Simulation summary

formula, symmetry, system, theory, "displacement u⊥ from the bulk lattice site (normal to the vicinal plane, positive outwards) [angstrom]", average change from bulk in the lengths of bonds to neighboring atoms [%], centre of the occupied d band (εd − EF) [eV]
Cu, #225, "single B-step kink (close-packed step, triangular microfacet) on (111), unreconstructed, from vicinal (17 19 9), kink spacing 11.4 Å, terrace width 7.3 Å, averaged over Cu atoms with coordination number 9 (cutoff 3.03 Å)", DFT (PBEsol), -0.01, -0.7, -2.58